First-principles data

orthorhombic ZrTi$_2$N$_4$ (Cmcm, #63), Sb dopant on a Ti site (Sb$_\text{Ti}$), 1/12 substitution; DFT (r2SCAN); ΔE$_{sub}$ 5.4 eV
orthorhombic LaRhIn$_2$ (Cmcm, #63), Fe dopant on a Rh site (Fe$_\text{Rh}$), 1/8 substitution; DFT-PBEsol; ΔE$_{sub}$ 1.6 eV
cubic tin telluride, S dopant on a Te site (S$_\text{Te}$), 1/16 substitution; PET-OMAD-S (machine-learned potential); ΔE$_{sub}$ -0.1 eV
rhombohedral Cd$_2$HgZnTe$_4$ (R3m, #160), Li dopant on a Hg site (Li$_\text{Hg}$), 1/4 substitution; hybrid DFT (HSE06); ΔE$_{sub}$ -0.4 eV